When Bi5Cu4S10 (C2/m, no. 12) (r2SCAN-relaxed structure, b < c < a) is calculated with PBEsol + Boltzmann transport with a constant mean free path (remark: the same calculation in r2SCAN missed its lab check; so anisotropic that a polycrystal's value can lie far from the mean), the apparent carrier density from the size of the mean Hall coefficient at 295 K is 0.380 ×10²² cm⁻³ and the Hall mobility at 295 K per nm of mean free path is 2.62 cm²/(V s).
When Y3Os8B6 (Fmmm) (r2SCAN structure, axes a < b < c) is calculated with HSE06 + Boltzmann transport with a constant mean free path (remark: the same calculation in r2SCAN missed its lab check), the apparent carrier density from the size of the mean Hall coefficient at 295 K is 2.40 ×10²² cm⁻³ and the Hall mobility at 295 K per nm of mean free path is 1.44 cm²/(V s).
When Ta5GeB2 (I4/mcm, no. 140) (cell and coordinates from the r²SCAN meta-GGA) is calculated with HSE06 + Boltzmann transport with a constant mean free path (remark: the same calculation in r2SCAN missed its lab check), the apparent carrier density from the size of the mean Hall coefficient at 295 K is 1.37 ×10²² cm⁻³ and the Hall mobility at 295 K per nm of mean free path is 2.37 cm²/(V s).
We ran r2SCAN + spin-orbit coupling + Boltzmann transport with a constant mean free path on ZrIrSn (P-62c, no. 190) (cell and coordinates from the r²SCAN meta-GGA) (remark: the same calculation in r2SCAN missed its lab check; so anisotropic that a polycrystal's value can lie far from the mean) and found that its apparent carrier density from the size of the mean Hall coefficient at 295 K is 0.804 ×10²² cm⁻³ and its Hall mobility at 295 K per nm of mean free path is 1.67 cm²/(V s).